Simulation summary

formula	symmetry	theory	result
CaSi₇P₁₀	P1	r²SCAN	density 2.49 g/cc; energy relative to competing phases 23 meV per atom; cohesive energy per atom 4.12 eV atom⁻¹
AgMg₃₁O₃₂	P4/mmm	r2SCAN0	density 3.86 g/cc; energy relative to competing phases 25 meV per atom